Ba₃FeNb₂O₉ in P3̄m1, #164 by r²SCAN+rVV10 → electronic density of states near the Fermi level (within about 0.4 eV) 0.133 states/eV per atom, spin polarization near the Fermi level -97.99 %, largest single-site spin moment (m_max) 3.713 μ_B
Mg₂Pt₄AlSi₃ in P4̄m2, #115 by DFT-LDA → electronic density of states near the Fermi level (within about 0.4 eV) 0.409 states/eV per atom